Calculated properties

Task: estimate the PBEsol0 result for Ag6GeSO8 (I41/amd).
Answer: calculated energy of the lowest unoccupied state relative to the highest occupied state 1.494 eV

Task: estimate the mTASK result for a neutral Pb-site vacancy in Sr4PbO5 (#79) (40 atoms per supercell).
Answer: calculated energy of the lowest unoccupied state relative to the highest occupied state 2.092 eV

Q: What does DFT (PBEsol) give for NbSb13Te21 (#146)?
A: The calculated energy of the lowest unoccupied state relative to the highest occupied state is 0.000 eV.

Q: What does DFT (PBEsol) give for Zn4AuP7 (#1) (middle dopant pair)?
A: The calculated energy of the lowest unoccupied state relative to the highest occupied state is 0.000 eV.

Q: What does DD-r2SCANH give for a neutral U vacancy in Ba2CaUO6 (P21/c) (40-atom cell)?
A: The calculated energy of the lowest unoccupied state relative to the highest occupied state is 3.801 eV, the net spin magnetic moment per cell is 6 Bohr magnetons and the maximum site-projected spin moment is 0.962 Bohr magnetons.

Task: estimate the r2SCAN meta-GGA result for a neutral O-site vacancy (site 4 of 4) in WTiO4 (#4) (24 atoms per supercell).
Answer: calculated energy of the lowest unoccupied state relative to the highest occupied state 0.141 eV

Task: estimate the DFT (PBEsol) result for a substitutional Pb impurity at the As site in CdAs2 (#98) (sublattice concentration 1/16).
Answer: calculated energy of the lowest unoccupied state relative to the highest occupied state 0.000 eV

Q: What does HSE06 hybrid DFT give for a substitutional As impurity at the Si site (site 3 of 7) in Sn5Si7 (#25) (sublattice concentration 1/14)?
A: The calculated energy of the lowest unoccupied state relative to the highest occupied state is 0.000 eV.

Q: What does DFT-LDA give for SnGe12Si (R3m)?
A: The calculated energy of the lowest unoccupied state relative to the highest occupied state is 0.000 eV.

Q: What does HSE06 hybrid DFT give for a neutral Ga-on-Sb antisite (site 4 of 4) in In5GaAs2Sb4 (P1) (36-atom cell)?
A: The calculated energy of the lowest unoccupied state relative to the highest occupied state is 0.000 eV.

Q: What does PBE0-1/3 give for a neutral Si vacancy in Li2SiTeO6 (R3) (70-atom cell)?
A: The calculated energy of the lowest unoccupied state relative to the highest occupied state is 0.000 eV, the net spin magnetic moment per cell is 4 Bohr magnetons and the maximum site-projected spin moment is 0.743 Bohr magnetons.

Task: estimate the DD-PBE0 result for a substitutional Cu impurity at the Zn site in ordered Mg0.75Zn0.25O (#15) (sublattice concentration 1/4).
Answer: calculated energy of the lowest unoccupied state relative to the highest occupied state 4.654 eV, net spin magnetic moment per cell 1 Bohr magnetons and maximum site-projected spin moment 0.799 Bohr magnetons

Task: estimate the HSE06 hybrid DFT result for a neutral As-site vacancy (site 4 of 4) in In3Ga3P2As4 (#1) (24 atoms per supercell).
Answer: calculated energy of the lowest unoccupied state relative to the highest occupied state 0.000 eV

Task: estimate the DFT (PBEsol) result for a neutral Fe antisite on the Cr site in KFeCr2O8 (#12) (36 atoms per supercell) (remark: not the ground state; doubtful: the moment doesn't fit the electron count, so bands are partly filled on this k-mesh).
Answer: calculated energy of the lowest unoccupied state relative to the highest occupied state 0.000 eV

Task: estimate the HSE06 hybrid DFT result for CdHg6Te7 (#8).
Answer: calculated energy of the lowest unoccupied state relative to the highest occupied state 0.077 eV

Task: estimate the SG4 result for Zn4NiP7 (P1) (far pair).
Answer: calculated energy of the lowest unoccupied state relative to the highest occupied state 0.000 eV